- CoNi2Ga3 (P4/mmm, #123): r²SCAN formation energy per atom -0.29 eV atom⁻¹
- BaSnN2 (P4/nmm, #129), using the BaTiN2 cell parameters: HISS theoretical energy gap 1.50 eV
- Ga4Sb3P (P-43m, #215), -3% [111] uniaxial strain: HISS theoretical energy gap 0.58 eV
- Cu2GeO2 (C2/c, #15): PET-MAD-S 1.6 (machine-learned potential) minimum optical phonon frequency ω_min at the Γ point (imaginary modes negative) 25.28 cm-1
- PdCo3GeSi3 (R3, #146): PET-OMat-S (machine-learned potential) Voigt–Reuss–Hill shear modulus 71.70 GPa, Young's modulus E in the Hill approximation 190.1 GPa, C11 276.5 GPa, C12 132.9 GPa, C13 129.0 GPa, C33 297.4 GPa
- SrPbHf2O6 (Imm2): MACE-MPA-0 (machine-learned potential) volume per atom 14.1 A^3/atom
- Ta4GaSi (I422), on the lattice of Zr4GaSi: r²SCAN D(E) averaged from about 0.2 eV below to about 0.2 eV above E_F 0.589 states/eV per atom, direction-averaged Drude plasma frequency 3.120 eV, unscreened plasma energy in the basal plane 2.290 eV, c-axis Drude plasma frequency 4.327 eV, ρ × λ (directional average) 18.88 10⁻¹⁶ Ω m², basal-plane resistivity scaling figure of merit (ρ_0λ) 30.93 10⁻¹⁶ Ω m²
- Au2ZnGeSe4 (I-42m): PET-OMat-S (machine-learned potential) volume per atom 25.6 A^3/atom
- TaW2MoP4 (Amm2, #38): PBEsol+DMFT largest persistent d-electron local moment in the paramagnet 0.071 μ_B, largest unscreened (instantaneous) d-shell local moment 1.715 μ_B, quasiparticle mass enhancement 1/Z 1.022
- MgCdZn3O5 (Imm2): GGA-PBEsol formation energy per atom -1.60 eV atom⁻¹
- ZrP2 (P6/mmm, #191): WC+SOC D(E) averaged from about 0.2 eV below to about 0.2 eV above E_F 0.586 states/eV per atom, mean Fermi speed 7.089 10⁵ m/s
- NiCu3Ag2 (P-3m1, #164): optB88-vdW volume per atom 13.9 A^3/atom
- Ta5Pt (Cmmm, #65): HSE06 D(E) averaged from about 0.2 eV below to about 0.2 eV above E_F 0.612 states/eV per atom
- Pd10CoNi (I4/mmm): GGA-PBEsol (remark: without LO-TO splitting) highest Γ-point phonon frequency 245 cm-1
- MgZnSeTe (R3m), -0.8% biaxial strain in the (0001) plane: r²SCAN cell parameter a 4.241 angstrom, lattice parameter c 21.01 angstrom, ρ_calc 4.509 g/cm³, average nearest-neighbour interatomic distance 2.531 angstrom, minimum first-shell coordination distance d_min of Mg 2.572 angstrom, distance from Mg to its farthest first-shell neighbor 2.810 angstrom
- Ag8Al (I4/mmm, #139), -1.5% (110) biaxial strain: HISS D(E) averaged from about 0.2 eV below to about 0.2 eV above E_F 0.225 states/eV per atom, E_strained − E_unstrained 2.482 meV/atom, mean in-plane stress (negative in compression) -1.532 GPa